Simulation summary

PBEsol run on MgZn6Se5Te2 (R3m, no. 160), under biaxial strain of +0.8% in the (0001) plane (remark: doubtful: the gap is so narrow that the bands may be inverted) finished: average electron effective mass = 0.08 m_0
r2SCAN+D3(BJ) run on sulfur (P2_1/c, no. 14), -3.6% strain applied along the [001] axis finished: average electron effective mass = 0.80 m_0
r²SCAN run on CsBrCl2 (P63/mmc), +2% biaxial strain in the (0001) plane finished: average electron effective mass = 2.38 m_0
rev-vdW-DF2 run on H2InCl5 (P1, no. 1) finished: average electron effective mass = 0.76 m_0
LDA run on C5H10N2Te2 (C2/c, no. 15), under an applied pressure of 6 GPa finished: average electron effective mass = 0.96 m_0
vdW-DF3-opt2 run on hexagonal molybdenum ditelluride, under biaxial strain of -0.75% in the (11-20) plane (remark: doubtful) finished: average electron effective mass = 0.49 m_0
AM05 run on PbBiSe2F (P4/nmm, no. 129) finished: average electron effective mass = 0.18 m_0
PBEsol run on B3Sb2As (P3m1, no. 156) finished: average electron effective mass = 0.31 m_0
r2SCAN+D3(BJ) run on SiSSe (P21/c), +2% uniaxial strain along [001] (remark: doubtful: two programs disagree under rev-vdW-DF2) finished: average electron effective mass = 0.68 m_0
N12 run on MgAc2O4 (I4/mmm, no. 139) finished: average electron effective mass = 0.50 m_0
GFN1-xTB (tight binding) run on MoW3S8 (Imm2), -1% uniaxial strain along [100] finished: average electron effective mass = 0.80 m_0
TASK run on CdGeTeO6 (P312, no. 149) finished: average electron effective mass = 0.34 m_0